Simulation summary

r²SCAN run on GaN, interstitial Li atom adjacent to Sc replacing Ga, charge +1 (remark: such values missed their lab check, which had only other elements) finished: initial-state ΔEB(Ga 2p) w.r.t. perfect crystal (avg. of 2 atoms at r = 2.0 Å from defect center, lower-valued of 2 site types at this r) = 0.60 eV, initial-state Ga 2p core-level binding energy shift relative to the pristine crystal for an atom 2.0 Å from the defect center (higher value of 2 inequivalent site types at that distance) = 0.67 eV, gallium 2p initial-state core-level shift (CLS) in binding energy with respect to the pristine crystal, for the one atom with the lower value among 2 inequivalent types 3.8 Å from the center of the defect = 0.62 eV, mean Ga 2p BE shift vs. defect-free bulk in the initial-state approximation (2 atoms 3.8 Å from the defect centre, higher-valued of 2 groups at this distance) = 0.69 eV
r²SCAN run on GaSb, interstitial H atom adjacent to the Sb vacancy, charge 0 (remark: such values missed their lab check, which had only other elements; one k-point can split like atoms by about 0.3 eV) finished: initial-state Ga 2p core-level binding energy shift relative to the pristine crystal for an atom 2.1 Å from the defect center = -0.65 eV, initial-state contribution to the Ga 2p XPS binding-energy shift from the pristine crystal, averaged over 2 atoms 2.4 Å from the defect centre = 0.33 eV, initial-state Ga 2p core-level binding energy shift relative to the pristine crystal for an atom 3.3 Å from the defect center = 0.61 eV, initial-state contribution to the Sb 3d XPS binding-energy shift from the pristine crystal, averaged over 3 atoms 3.9 Å from the defect centre = -0.11 eV, initial-state contribution to the Sb 3d XPS binding-energy shift from the pristine crystal, averaged over 2 atoms 4.0 Å from the defect centre = 0.00 eV, initial-state ΔEB(Sb 3d) w.r.t. perfect crystal (avg. of 2 atoms at r = 4.4 Å from defect center, lower-valued of 2 site types at this r) = -0.09 eV